- Hf2LaKO6 in P4/mmm, No. 123: SevenNet-l3i5 (machine-learned potential) K0 166 GPa
- Ba3HfSn2O9 in P4/mmm: MACE-MPA-0 (machine-learned potential) K0 141 GPa